Calculated properties

[transition-state theory on r2SCAN+rVV10] OH/NH-covered β-Si3N4(0001), with 6.0 OH nm⁻² and 6.0 NH nm⁻², reaction C3H9Si* + H2 → C3H10Si + H* at a full inhibitor layer of (dimethylamino)trimethylsilane (bound by SiMe3(NMe2) + H* → SiC3H9* + C2H7N; 2.0 per nm²), lateral cell area 1.50 nm², under 10 Pa of gas (remark: this method missed its lab check on layers' densities and losses; the slab has a lower form): log10 of the rate constant of desorption of the gaseous product in s⁻¹ (250 °C) = 12.6, log10 of the reaction probability per collision (250 °C) = -27.9